Formula & Case & Theory & Remark & Fermi-referenced W 4f7/2 XPS binding energy calibrated to a single measured peak [eV] & ΔBE(W 4f7/2) vs. the substrate peak [eV] \\
\hline
clean W(110) & surface W atom (bonded to 10 W, and to N of the adsorbate; 0.1 Å above the adsorbate-free surface's top heavy atom; one of 2 alike) beside intact adsorbed imidazole, surface concentration Γ = 0.88 nm⁻² & PBEsol ΔSCF on r2SCAN+rVV10 geometries & its lab check passed, but had no case like this & 31.32 & -0.07 \\